DFT results

| Crystal | Space group | System | Functional | Computed electronic band gap [eV] |
|---|---|---|---|---|
| KClF₆ | R3̄ | +2.25% uniaxial strain along [11-20], other dimensions held | HISS | 4.9 |
| Tl3VO4 | Imm2 | +1.5% uniaxial strain along [100] | MN12-SX | 3.4 |
| SnSi7 | Amm2 | +2.25% uniaxial strain along [001], other dimensions held | mTASK | 0.8 |
| MgHg₂ZnTe₄ | I4̄2m | - | HSE06 hybrid DFT | 1.2 |
| RbIrS2 | R3m | - | r2SCAN meta-GGA | 1.5 |
| BaMgB₂O₅ | C2 | +0.5% biaxial strain in the (100) plane | HSE12s | 6.4 |
| CuInSn | R3̄m | - | r2SCAN+SOC | 0.0 |
| AlS | P63/mmc | at 3 GPa | DD-RSH-CAM | 2.5 |
| Sb4S4I3Cl | Cm | - | GW (G0W0@r2SCAN) | 1.7 |
| K₂ScInO₄ | P2/m | on the lattice of K2TlInO4 | DD-RSH-CAM+SOC | 5.5 |
| LiPbBi | P4/nmm | on the lattice of LiPbSb | DFT (PBEsol) | 0.0 |
| In₂GaAlP₃Sb | Cm | - | r2SCAN+D3(BJ) | 0.6 |